Task: estimate the DFT (r2SCAN) result for the Ga vacancy at the Ga core of the 60° perfect dislocation in GaAs (F4̄3m, No. 216) (Burgers vector 1/2⟨110⟩, line along ⟨110⟩, glide plane (111), core structure: glide set, with a 5/7 ring and a single period, one defect per 16.0 Å of line) (remark: not checked against measurements; includes the potential of a charged line, which depends on the cell).
Answer: 0/-1 charge-state transition energy at the dislocation core, referenced to the bulk valence band edge 0.26 eV

Q: What does HSE06 on r2SCAN geometries give for Hf interstitial at the perfect screw (0°) dislocation in Si (Fd3̄m, No. 227) (Burgers vector 1/2⟨110⟩, line along ⟨110⟩, core structure: glide set, reconstructed with a double period, one defect per 15.4 Å of line) (remark: not checked against measurements)?
A: The 0/-1 charge-state transition energy in the bulk crystal, away from the dislocation, referenced to the bulk valence band edge is 1.10 eV.